According to HSE06, the (001) facet of Ta2Al (space group I41/amd) (19.4 Å film) has a vacuum work function of 4.59 eV.
At the r2SCAN level, the (110) surface of La2PtAs (space group Cmcm) (8.1 Å film) shows a vacuum work function of 2.28 eV.
At the r2SCAN level, the (10-10) facet of Y6Ga2Al (space group P-62m) (13.5 Å film) shows a vacuum work function of 2.79 eV.
According to r2SCAN+rVV10, the (110) facet of Hf2FeCu (space group Fm-3m) (8.9 Å film) has a vacuum work function of 4.19 eV.